When the recoil ejection of I from the surface of (2×1)-reconstructed Si(100) surface with one H per dimer atom, of which 3.4 per nm² are then replaced with I (I recoil perpendicular to and away from the surface, outermost site, 1 I–Si surface bond, cell area 1.18 nm², 0 K) is calculated with r²SCAN, the pre-kick I-Si surface-attachment bond length is 2.47 angstrom and the Bader charge on the kicked I atom before the kick is -0.52 e.